Calculated properties

DFT (r2SCAN) predicts that the complex formed by a substitutional carbon impurity at the aluminum site and interstitial hydrogen in alpha-Al₂O₃ (space group R3̄c) (charge +2, C1 symmetry, atom: the defect's H, with 1 O as neighbours) (remark: may depend on the cell's size and k-points) has an on-site force constant along the stiffest axis (all other atoms fixed) of 28.9 eV/Å², a self-force constant along the middle principal axis with the rest of the lattice frozen of 6.13 eV/Å², a lowest eigenvalue of the single-atom Hessian (all other atoms frozen) of 4.44 eV/Å² and a ΔZPE (H − D, harmonic approximation) of 92 meV.

DFT (r2SCAN) gives Al on Si's site next to N on O's site in alpha-quartz SiO2 (space group P3221) (charge 0, C1 symmetry, atom: the defect's Al, with 3 O and 1 N as neighbours) an on-site force constant along the stiffest axis (all other atoms fixed) of 39.8 eV/Å², a self-force constant along the middle principal axis with the rest of the lattice frozen of 35.5 eV/Å² and a lowest eigenvalue of the single-atom Hessian (all other atoms frozen) of 15.9 eV/Å².

DFT (r2SCAN) predicts that Al on Hf's site next to N on O's site in monoclinic HfO2 (space group P21/c) (charge +2, at a 3-fold site of O, C1 symmetry, atom: the defect's N, with 2 O, 1 Al and 1 Hf as neighbours) has an on-site force constant along the stiffest axis (all other atoms fixed) of 33.8 eV/Å², a self-force constant along the middle principal axis with the rest of the lattice frozen of 19.3 eV/Å² and a lowest eigenvalue of the single-atom Hessian (all other atoms frozen) of 14.8 eV/Å².

DFT (r2SCAN) predicts that the complex formed by a substitutional carbon impurity and interstitial carbon in Si (charge 0, D2d symmetry, atom: the other of the defect's two C, with 1 C and 2 Si as neighbours) (remark: the ground state's spin is unsure) has an on-site force constant along the stiffest axis (all other atoms fixed) of 33.4 eV/Å², a self-force constant along the middle principal axis with the rest of the lattice frozen of 20.4 eV/Å² and a lowest eigenvalue of the single-atom Hessian (all other atoms frozen) of 5.53 eV/Å².

DFT (r2SCAN) predicts that the complex formed by a substitutional phosphorus impurity at the silicon site and interstitial oxygen in beta-Si₃N₄ (charge -1, Cs symmetry, atom: the defect's P, with 1 O and 3 N as neighbours) has an on-site force constant along the stiffest axis (all other atoms fixed) of 62.8 eV/Å², a self-force constant along the middle principal axis with the rest of the lattice frozen of 47.1 eV/Å² and a lowest eigenvalue of the single-atom Hessian (all other atoms frozen) of 40.5 eV/Å².

DFT (r2SCAN) gives the complex formed by a substitutional aluminum impurity at the silicon site and interstitial oxygen in 4H-SiC (4H polytype, charge -1, Cs symmetry, atom: the defect's O, with 1 C, 1 Si and 1 Al as neighbours) an on-site force constant along the stiffest axis (all other atoms fixed) of 66.0 eV/Å², a self-force constant along the middle principal axis with the rest of the lattice frozen of 14.4 eV/Å² and a lowest eigenvalue of the single-atom Hessian (all other atoms frozen) of 2.77 eV/Å².